[rev-vdW-DF2] SiH3SiH2SiH2 adsorbed on Ni-precovered (15.6 nm⁻²) Si-terminated NiSi2(111), supercell area of 1.15 nm² (remark: this method missed its lab check on clean surfaces; an adsorbate has partly split; an adsorbed state may be short-lived): formation energy relative to SiH4(g) and H2(g) = -3.71 eV
[rev-vdW-DF2] chemisorbed atomic N layer on the Cu(100) surface, 5.1 N atoms per nm² (remark: this method missed its lab check on pure metals; metastable, as a structure with two adatoms bonded lies lower): mean E_ads per N from NH3(g) with release of 3/2 H2(g), negative for exothermic adsorption = 1.29 eV
[r2SCAN+rVV10] hydroxylated monoclinic HfO2(-111), with 2.3 terminal OH and 2.3 bridging OH per nm², reaction Ru(dmbd)(CO)3 → Ru(dmbd)(CO)2* + CO (neutral ligand's displacement; dmbd = 2,3-dimethylbutadiene), 1.31 nm² cell (remark: not checked against measurements): adsorption energy before reaction, E(adsorbed) − E(separated) = -1.12 eV, ΔE_rxn from the separated reactants to the separated products = 0.22 eV, E_rxn at the most stable site found (separated products vs. separated reactants) = 0.14 eV, E_rxn with the gaseous product still adsorbed, relative to the separated reactants = -0.05 eV, energy cost of desorbing the gaseous product from the surface = 0.26 eV
[r2SCAN on HSE06 geometries] hafnium silicate (space group I4_1/amd), H-P pair (H_i–P_Si), charge -1, spin 1/2, about C1 symmetry, nucleus: O with 1 P at 1.70 Å and 2 Hf at 2.10 to 2.11 Å, 1.7 Å from the atom with the most spin (remark: this charge is never the stable one): ¹⁷O quadrupole coupling constant = -3.60 MHz, local spin population from Voronoi analysis = 0.069 electrons
[HSE06] zinc selenide, Ge-on-Zn substitution (Ge_Zn), ground-state configuration in each charge state (remark: not checked against measurements): triply degenerate eigenvalue of the elastic dipole tensor (q = +1, E_F = E_v, > 0 for dilatation of the crystal) = 4.5 eV
[HSE06 + one-dimensional multiphonon theory] low quartz (silica), Hf-F pair (Hf_Si–F_O), total magnetic moment 0 μB for q = +1 and 1 μB for q = 0, metastable configuration at q = 0 (remark: it has rearranged away from the named sites; one charge is never the lowest (negative U); the carrier changes its orbital on the way; one vibration describes it poorly; from an extrapolated curve; near or past the s-wave limit, so it only shows fast capture; such values missed their lab check badly, and real capture can be far faster): electron-capture cross section of the +1 charge state at 300 K, direct multiphonon process = 1.6e-12 cm², electron-capture cross section of the +1 charge state at 150 K, direct multiphonon process = 3.4e-12 cm², electron-capture cross section of the +1 charge state at 450 K, direct multiphonon process = 9.8e-13 cm², electron capture coefficient C_n at 300 K by direct multiphonon capture, initial charge state +1 = 2.6e-05 cm³/s, E_σ for electron capture near 300 K, initial charge state q = +1 = -0.03 eV
[B2GP-PLYP-D3(BJ)//ωB97X-D3(BJ)] gas-phase dissociative ionization e⁻ + Si(NMe2)3(OMe) → Si(NMe2)2(OMe) + NMe2⁺ (rearranged) + 2 e⁻ (remark: not checked against measurements): reaction threshold energy from thermochemistry at 0 K = 10.00 eV
[optB88-vdW//rev-vdW-DF2] Ru(dmbd)(CO)3 adsorbed on Al-terminated RuAl(100) precovered with 1.2 dmbd per nm², 1.61 nm² cell, dmbd: 2,3-dimethylbutadiene (remark: the same calculation in rev-vdW-DF2 missed its lab check on clean surfaces): adsorption energy (negative values indicate binding) = -1.59 eV
[r2SCAN ΔSCF] 4H-silicon carbide, Ti at an interstitial site (Ti_i), 4H polytype, charge +4, atom: C with 4 Si at 1.94 to 2.11 Å and 1 Ti at 1.97 Å, 2.0 Å from the defect (remark: such values missed their lab check): ΔE_B(C 1s) relative to the same site in the perfect lattice = 2.72 eV, C 1s core-level shift with respect to the site-averaged pristine bulk value = 2.70 eV, initial-state contribution to the C 1s core-level shift relative to the same site in the perfect crystal = 3.17 eV, final-state term of the C 1s CLS (referenced to the equivalent site in the defect-free bulk) = -0.45 eV
[rev-vdW-DF2] reaction Co(Me-amd)2* + O* → Co(Me-amd)* + CH3NC(CH3)(O)NCH3* on Co(0001), Me-amd: N,N'-dimethylacetamidinate (remark: this method missed its lab check; the saddle has no imaginary mode on a rigid slab; the barrier may be too low, as DFT didn't follow the whole path; DFT didn't follow the whole path): reaction barrier referenced to the separately adsorbed reactants = 2.21 eV
[r2SCAN] amorphous Ga-Zn-O with Ga:Zn = 1:2, Zn atom (with a share of the trapped electrons; neighbours O at 1.95, 2.00 and 2.07 Å; nearest metal Ga at 2.41 Å; 4.01 Å from the defect) at interstitial H (charge -1; as a hydroxyl; nearest metals Zn at 2.2 Å, Zn at 2.4 Å, Zn at 2.4 Å, Zn at 2.5 Å and Zn at 2.6 Å) (remark: such values missed their lab check; a learned potential made the glass; metals trap two of the electrons, and in HSE06 such forms are almost never as stable as charge +1; includes a lasting rearrangement of the glass): QCC C_Q for Zn-67 = -17.8 MHz, asymmetry parameter η of the electric field gradient tensor = 0.31
[PBEsol] zinc-blende-type GaN alloyed with Be and Ge at cation fractions of 8.33% and 8.33%, respectively, 0 GPa, Ga40Be4Ge4N48 quasirandom supercell, single configuration (remark: not checked against measurements): unit-cell edge length a = 4.452 Å